Calculated properties

Q: What does PET-MAD-S 1.6 (machine-learned potential) give for Pd2InSn in Pmmm (remark: without LO-TO splitting)?
A: The highest zone-center phonon frequency is 181 cm⁻¹.

Q: What does rVV10 give for C2H5F6N2As in P21/c (remark: without LO-TO splitting)?
A: The highest zone-center phonon frequency is 3310 cm⁻¹.

Q: What does MACE-MPA-0 (machine-learned potential) give for ZrCrIr6 in P4/mmm (remark: without LO-TO splitting)?
A: The highest zone-center phonon frequency is 220 cm⁻¹.

Task: estimate the GGA-PBEsol result for potassium hexafluoroantimonate (KSbF6) in Fm-3m (+1.5% uniaxial strain along [001], other dimensions held) (remark: without LO-TO splitting).
Answer: highest zone-center phonon frequency 639 cm⁻¹

Task: estimate the SevenNet-l3i5 (machine-learned potential) result for Ba2CdSb2 in Cmc2_1 (remark: without LO-TO splitting).
Answer: highest zone-center phonon frequency 114 cm⁻¹

Task: estimate the PET-OMat-S (machine-learned potential) result for HfPd6Ge6 in P6/mmm (remark: without LO-TO splitting).
Answer: highest zone-center phonon frequency 275 cm⁻¹

Q: What does GGA-PBEsol give for Be2STe in Pmc2_1 (remark: without LO-TO splitting)?
A: The highest zone-center phonon frequency is 580 cm⁻¹.

Task: estimate the GGA-PBEsol result for YLuSb in P4/nmm (remark: without LO-TO splitting).
Answer: highest zone-center phonon frequency 160 cm⁻¹